First-principles data

[r2SCAN] InAlAs2(001) contacted by AuCu: interfacial energy = 0.56 J m-2